Simulation summary

formula & symmetry & system & method & remark & ω$_{max}$(Γ) [1/cm] \\
\hline
ZrMn$_2$O$_6$ & P$\bar{3}$1m & - & r2SCAN & not the ground state; without LO-TO splitting & 767 \\
Pb$_2$HgSeS$_2$ & C2/c & - & r2SCAN & without LO-TO splitting & 246 \\
Cu3V2O8 & P-1 & - & r2SCAN & without LO-TO splitting & 899 \\
ZnSiN$_2$ & R$\bar{3}$m & +2.4% uniaxial strain along [0001] & PBEsol & without LO-TO splitting & 706 \\
Sr2Ag3In & Cm & at 3 GPa & PET-MAD-S 1.6 (machine-learned potential) & without LO-TO splitting & 156 \\
Sr6ZrO8 & Fm-3m & at 4 GPa & r2SCAN & without LO-TO splitting & 583 \\
Sc2InYN4 & Cmmm & - & PBEsol & without LO-TO splitting & 621 \\
Cs$_2$Li$_4$PSb & Pmm2 & - & HSE06 & without LO-TO splitting & 456 \\